Simulation summary

inward diffusion of N at the W(110) surface, 1.8 N atoms/nm², from its most stable site up to 2.15 Å deep to that 2.15 to 4.3 Å deep by BEEF-vdW on rescaled rev-vdW-DF2 geometries -> overall energy barrier without zero-point correction 1.67 eV
reaction Al(C2H5)(Cp)* → Al(Cp)* + C2H5* on Al-terminated Al3Ti(110) by rev-vdW-DF2 (remark: this method puts whole depositions too far uphill) -> energy of reaction with all species adsorbed separately 0.01 eV
zincblende SiGe, F<sub>i</sub>-V<sub>Ge</sub>, an ordered alloy, charge -1, spin 1, about Cs symmetry, nucleus: Si with 4 Ge at 2.40 Å, 6.09 Å from the atom with the most spin, mean of 2 alike by PBEsol on HSE06 geometries -> Voronoi spin population of the atom 0.016 electrons
gaseous WF5(OiPr), name: pentafluoro(isopropoxo)tungsten by ωB97X-D3(BJ) -> largest F–W–O bond angle 173 °